DFT results

According to RPBE on r²SCAN+rVV10 geometries, a shorted capacitor of wurtzite Al0.86B0.14N (0001) between Cu(111) electrodes (8 cation planes thick, ordered alloy with zigzag chains of the rarer cation, fcc Cu strained to fit the film, abrupt single-domain model) (remark: the same calculation in HSE06 missed its lab check; the electrode is strained by up to 6.1%) has an electron barrier (interface that the polarization points away from) of 3.25 eV, an electron barrier (interface that the polarization points toward) of 2.69 eV, a hole barrier (interface that the polarization points away from) of 1.28 eV and a hole barrier (interface that the polarization points toward) of 1.84 eV.
At the LDA on r²SCAN+rVV10 geometries level, a zero-bias junction of FE Hf$_{0.5}$Zr$_{0.5}$O$_2$(001) (Pca2_1) with O-terminated RuO$_2$(100) on both sides (8 cation planes thick, ordered alloy, rutile RuO2 strained to fit the film, abrupt single-domain model, polarization counted from cubic fluorite, with 1/2 O removed for each outermost cation at its top interface, polarized away from the top interface) (remark: the same calculation in HSE06 missed its lab check; sensitive to spin) shows an electron barrier (interface that the polarization points away from) of 1.79 eV, an electron barrier (interface that the polarization points toward) of 1.42 eV, a hole barrier (interface that the polarization points away from) of 2.19 eV and a hole barrier (interface that the polarization points toward) of 2.55 eV.
According to PBEsol on r²SCAN+rVV10 geometries, a wurtzite-phase ZnO (0001) layer between two grounded Hf (0001) contacts (t = 8 cation planes, hcp Hf with in-plane lattice set to the film's, uniformly polarized) (remark: the same calculation in HSE06 missed its lab check; an interface reacted; sensitive to the k-mesh; a band edge is near the Fermi level in r2SCAN+rVV10, so carriers may spill into the film) has an electron barrier (interface that the polarization points away from) of -0.47 eV, an electron barrier (interface that the polarization points toward) of -0.25 eV, a hole barrier (interface that the polarization points away from) of 1.17 eV and a hole barrier (interface that the polarization points toward) of 0.96 eV.
At the HSE06 band edges on the r²SCAN+rVV10 line-up level, ferroelectric orthorhombic (Pca2_1) Hf$_{0.5}$Zr$_{0.5}$O$_2$(111) sandwiched between short-circuited Pt(111) electrodes (6 cation planes thick, ordered alloy, fcc Pt strained to fit the film, abrupt single-domain model, polarization counted from cubic fluorite, with 1 O removed for each outermost cation at its top interface, polarized away from the top interface) (remark: this method missed its lab check) shows an electron barrier (interface that the polarization points away from) of 2.04 eV, an electron barrier (interface that the polarization points toward) of 2.80 eV, a hole barrier (interface that the polarization points away from) of 3.74 eV and a hole barrier (interface that the polarization points toward) of 2.98 eV.
At the HSE06 band edges on the r²SCAN+rVV10 line-up level, a hexagonal wurtzite Al$_{0.86}$B$_{0.14}$N(0001) slab between the N-terminated (111) surfaces of two TiN electrodes shorted together (thickness: 8 cation planes, alloy ordering: zigzag chains of the minority cation, electrodes: B1 TiN strained to the film, domain state: single) (remark: this method missed its lab check; an electrode reconstructed; an interface reacted) shows an electron barrier (interface that the polarization points away from) of 3.73 eV, an electron barrier (interface that the polarization points toward) of 3.71 eV, a hole barrier (interface that the polarization points away from) of 2.17 eV and a hole barrier (interface that the polarization points toward) of 2.19 eV.
At the RPBE on r²SCAN+rVV10 geometries level, a short-circuited Ru(0001)/Hf$_{0.5}$Zr$_{0.5}$O$_2$(111)/Ru(0001) capacitor with a polar Pca2_1 film (6 cation planes thick, ordered alloy, hcp Ru strained to fit the film, abrupt single-domain model, polarization counted from cubic fluorite, with Zn in place of all the outermost cations and 1 O removed for each outermost cation at its top interface, polarized away from the top interface) (remark: the same calculation in HSE06 missed its lab check) shows an electron barrier (interface that the polarization points away from) of 2.68 eV, an electron barrier (interface that the polarization points toward) of 1.76 eV, a hole barrier (interface that the polarization points away from) of 1.44 eV and a hole barrier (interface that the polarization points toward) of 2.35 eV.
At the LDA on r²SCAN+rVV10 geometries level, a short-circuited W(110)/Hf$_{0.5}$Zr$_{0.5}$O$_2$(001)/W(110) capacitor with a polar Pca2_1 film (8 cation planes thick, ordered alloy, bcc W strained to fit the film, abrupt single-domain model, polarization counted from cubic fluorite, with Ti in place of all the outermost cations at its top interface, polarized toward the top interface) (remark: the same calculation in HSE06 missed its lab check) shows an electron barrier (interface that the polarization points toward) of 1.82 eV.
According to r²SCAN+rVV10, a (001)-oriented LaNiO$_3$/P4mm-PbZr$_{0.5}$Ti$_{0.5}$O$_3$/LaNiO$_3$ heterostructure with LaO-terminated electrodes under short-circuit boundary conditions (17 cation planes, (Zr,Ti)O$_2$-terminated ordered alloy, Pm-3m perovskite LaNiO$_3$ strained to fit the film, abrupt monodomain) (remark: the same calculation in HSE06 missed its lab check; the electrode is strained by up to 5.1%; sensitive to spin; carriers spilled into the film in r2SCAN+rVV10, so barriers and fields reflect a pinned band edge, not the interface) has an electron barrier (interface that the polarization points away from) of 1.75 eV, an electron barrier (interface that the polarization points toward) of -0.18 eV, a hole barrier (interface that the polarization points away from) of 1.09 eV and a hole barrier (interface that the polarization points toward) of 3.02 eV.
According to PBEsol on r²SCAN+rVV10 geometries, a shorted MIM capacitor with a wurtzite ZnO(0001) dielectric and Cu(111) electrodes (idealized single-domain stack with sharp interfaces, film of 8 cation planes, its in-plane lattice imposed on cubic close-packed Cu) (remark: the same calculation in HSE06 missed its lab check; sensitive to the k-mesh; a band edge is near the Fermi level in r2SCAN+rVV10, so carriers may spill into the film) has an electron barrier (interface that the polarization points away from) of -0.53 eV, an electron barrier (interface that the polarization points toward) of -0.12 eV, a hole barrier (interface that the polarization points away from) of 1.23 eV and a hole barrier (interface that the polarization points toward) of 0.82 eV.
According to LDA on r²SCAN+rVV10 geometries, a short-circuited Mo(110)/HfO$_2$(001)/Mo(110) capacitor with a polar Pca2_1 film (8 cation planes thick, bcc Mo strained to fit the film, abrupt single-domain model, polarization counted from cubic fluorite, with 1/2 H added for each outermost cation at its top interface, polarized away from the top interface) (remark: the same calculation in HSE06 missed its lab check) has an electron barrier (interface that the polarization points away from) of 1.46 eV, an electron barrier (interface that the polarization points toward) of 1.99 eV, a hole barrier (interface that the polarization points away from) of 2.86 eV and a hole barrier (interface that the polarization points toward) of 2.33 eV.
At the LDA on r²SCAN+rVV10 geometries level, a hexagonal wurtzite Al$_{0.67}$Sc$_{0.33}$N(0001) slab between the Ti-terminated (111) surfaces of two TiN electrodes shorted together (8 cation planes thick, ordered alloy with zigzag chains of the rarer cation, rock-salt TiN strained to fit the film, single domain, with Si in place of all the outermost cations at its top interface, polarized away from the top interface) (remark: the same calculation in HSE06 missed its lab check; the electrode is strained by up to 5.6%; an interface reacted; carriers spilled into the film in r2SCAN+rVV10, so barriers and fields reflect a pinned band edge, not the interface) shows an electron barrier (interface that the polarization points away from) of -0.47 eV, an electron barrier (interface that the polarization points toward) of 1.57 eV, a hole barrier (interface that the polarization points away from) of 3.46 eV and a hole barrier (interface that the polarization points toward) of 1.41 eV.
At the HSE06 band edges on the r²SCAN+rVV10 line-up level, a tetragonal KNbO$_3$(001) thin film (space group P4mm) with gold (001) top and bottom electrodes shorted together (abrupt interfaces, fcc Au strained to match a single-domain film of 16 cation planes, NbO$_2$-terminated below and KO-terminated above, P$_{up}$ state formed spontaneously from P$_{down}$) (remark: this method missed its lab check; sensitive to the k-mesh; a band edge is near the Fermi level in r2SCAN+rVV10, so carriers may spill into the film) shows an electron barrier (interface that the polarization points away from) of 0.43 eV, an electron barrier (interface that the polarization points toward) of 1.71 eV, a hole barrier (interface that the polarization points away from) of 2.49 eV and a hole barrier (interface that the polarization points toward) of 1.21 eV.
At the RPBE on r²SCAN+rVV10 geometries level, a short-circuited CoSi$_2$(001)/Hf$_{0.5}$Zr$_{0.5}$O$_2$(001)/CoSi$_2$(001) capacitor with a ferroelectric Pca2_1 film and Si-terminated electrodes (8 cation planes thick, ordered alloy, fluorite-type CoSi2 strained to fit the film, abrupt single-domain model, polarization counted from cubic fluorite, with 1/2 O added and 1/2 H added for each outermost cation at its top interface, polarized away from the top interface) (remark: the same calculation in HSE06 missed its lab check; the electrode is strained by up to 5.1%; an electrode reconstructed) shows an electron barrier (interface that the polarization points away from) of 2.16 eV, an electron barrier (interface that the polarization points toward) of 1.44 eV, a hole barrier (interface that the polarization points away from) of 1.97 eV and a hole barrier (interface that the polarization points toward) of 2.69 eV.
According to HSE06 band edges on the r²SCAN+rVV10 line-up, a shorted capacitor of polar (Pca21) Hf0.5Zr0.5O2 (001) between Ti-ended TiN(111) electrodes (8 cation planes thick, ordered alloy, rock-salt TiN strained to fit the film, abrupt single-domain model, polarization counted from cubic fluorite, with Ta in place of all the outermost cations and 1/2 O added for each outermost cation at its top interface, polarized away from the top interface) (remark: this method missed its lab check; the film became distorted at an interface) has an electron barrier (interface that the polarization points away from) of 1.73 eV, an electron barrier (interface that the polarization points toward) of 0.79 eV, a hole barrier (interface that the polarization points away from) of 4.00 eV and a hole barrier (interface that the polarization points toward) of 4.94 eV.
At the HSE06 band edges on the r²SCAN+rVV10 line-up level, a short-circuited Mo(110)/Hf$_{0.5}$Zr$_{0.5}$O$_2$(001)/Mo(110) capacitor with a polar Pca2_1 film (8 cation planes thick, ordered alloy, bcc Mo strained to fit the film, abrupt single-domain model, polarization counted from cubic fluorite, with Zr in place of all the outermost cations at its top interface, polarized toward the top interface) (remark: this method missed its lab check) shows an electron barrier (interface that the polarization points away from) of 2.09 eV, an electron barrier (interface that the polarization points toward) of 2.59 eV, a hole barrier (interface that the polarization points away from) of 3.69 eV and a hole barrier (interface that the polarization points toward) of 3.19 eV.
According to PBEsol with a finer k-mesh on r²SCAN+rVV10 geometries, a shorted MIM capacitor with a wurtzite Al$_{0.75}$Sc$_{0.25}$N(0001) dielectric and V(110) electrodes (8 cation planes, ordered alloy with the minority cation along zigzag chains, strained bcc V electrodes (film lattice), single ferroelectric domain) (remark: the same calculation in HSE06 missed its lab check; the electrode is strained by up to 5.3%; an interface reacted) has an electron barrier (interface that the polarization points away from) of 0.93 eV, an electron barrier (interface that the polarization points toward) of 1.44 eV, a hole barrier (interface that the polarization points away from) of 2.70 eV and a hole barrier (interface that the polarization points toward) of 2.20 eV.